Calculated properties

Formula, Symmetry, System, Functional, Remark, Result
stannite Cu2MnSnSe4, I-42m, "(001) surface, ending in half a plane of Cu over 2 Se, pattern: 1 of 2 that end so, from the bulk band edges", r²SCAN, -, IP 4.93 eV
Fe3Al2B2, P2/m, "(100) surface, ending in Al over Fe and FeAlB", r²SCAN, -, site-projected magnetic moment of the outermost Fe atoms 2.03 μB
olivine-type Mg2GeS4, -, germanium vacancy, r²SCAN with HSE06 band edges, further charges may be stable, unpaired electron number in the q = +2 state 0.00; unpaired electron number in the q = +1 state 1; unpaired electron number in the q = 0 state 0.00; unpaired electron number in the q = -3 state 1; unpaired electron number in the q = -4 state 0.00
SiSe2, P21/c, "Si vacancy, site 4e at 0.16 0.15 0.28", r²SCAN+rVV10 with HSE06 band edges, further charges may be stable, ZPL energy for hole capture by the -1 charge state 2.18 eV; lattice relaxation energy for hole capture by the -1 charge state 1.11 eV; mean phonon energy ħω for hole capture at q = -1 18 meV; lower-bound Huang-Rhys factor for capture of a hole by the defect with charge -1 60.7; classical hole capture barrier (q = -1) 0.26 eV; luminescence band maximum for radiative capture of a hole by the defect with charge -1 1.07 eV
Th2O(PO4)2, No. 64, "chlorine substitutional on oxygen, 4a site (0, 0, 0), most favorable growth conditions for the defect", r²SCAN with HSE06 band edges, -, energy of defect formation with the Fermi level at the gap centre 0.48 eV
Sr2ZnHfS5, Cmc21, "(100) surface, ending in Sr2ZnHfS5 over Sr2ZnHfS5", r²SCAN, -, ESS − EV (filled surface states) 0.29 eV; average surface stress (fxx + fyy)/2 (positive in tension) 0.0 N/m
monoclinic ZrO2, No. 14, "diffusion of interstitial platinum, neutral", HSE, "The lowest form's or the saddle's largest moves, in the smaller cell and then in HSE06, add up to over 0.8 Å, so HSE06's value is less sure", E_mig within the (1 0 0) plane 2.31 eV
TbPtSb, No. 216, nitrogen substitutional on antimony, r²SCAN with HSE06 band edges, -, ZPL position for electron capture by a center of charge 0 0.58 eV; Franck-Condon shift dFC for capture of an electron by a center of charge 0 0.08 eV; emission peak energy for radiative electron capture in charge state 0 0.50 eV; free-to-bound emission linewidth at room temperature (electron capture in charge state 0) 0.15 eV